First-principles data

| Crystal | System | Method | Remark | AEA [eV] |
|---|---|---|---|---|
| gaseous ZrCl(NH2)3 | name: triamidochlorozirconium | CCSD(T)//ωB97X-D3(BJ) | not checked against measurements; the ion is at best metastable; a dipole-bound anion wouldn't show in this basis | -0.06 |
| gaseous Ir(SiH3)(CO) | name: carbonyl(silyl)iridium | CCSD(T)//ωB97X-D3(BJ) | not checked against measurements; includes a large, rough spin-orbit shift | 2.01 |